According to HSE06+BSE, α-TeO₂ has an exciton binding energy (lowest direct state) of 0.552 eV, a R at 589 nm of 17.27 % and an index of refraction at 589 nm of 2.422. Measurements on it find a refractive index of 2.26 (at 633 nm).

At the vdW-DF2 level, Hf2SnGeO8 (space group I-4m2) (+2.25% shear strain between [110] and [001]) (remark: doubtful) shows a m_h* (harmonic average over directions) of 1.633 m₀.

At the rMS-RPBEl level, Ag1 Bi1 Ca1 (space group #194) shows a heat of formation of -0.56 eV per atom.

According to HSE06@PBE, Al4 Ga1 N1 P4 (space group #44) (+2% uniaxial strain along [001]) has a calculated energy band gap of 1.29 eV.

At the BLYP+D3(BJ) level, cubic perovskite SrSnO₃ (-1.5% biaxial strain in the (111) plane) (remark: doubtful) shows a m_h* (harmonic average over directions) of 1.084 m₀.

According to PBEsol, Ag2 Cu4 In2 Ni1 (space group #12) (on the lattice of AuCu4Ag2In2) has an average DOS within approximately ±0.2 eV of the Fermi level of 0.397 states/eV per atom.

According to PBEsol, B2 Fe2 Li1 (space group #139) (on the lattice of MgFe2B2) has an average DOS within approximately ±0.4 eV of the Fermi level of 0.502 states/eV per atom, a largest on-site spin moment of 1.620 μ_B, a magnetocrystalline anisotropy energy (MAE, easy axis positive) of 0.092 meV atom⁻¹, a magnetocrystalline anisotropy constant K (K > 0 for an easy axis) of 1.511 MJ/m³ and an orbital contribution to the magnetic moment of the most magnetic element of 0.049 μ_B.

At the r2SCAN level, ordered Sr₀.₅Ca₀.₅LaAgSe₃ (space group #6) shows an electron effective mass of 0.49 m₀.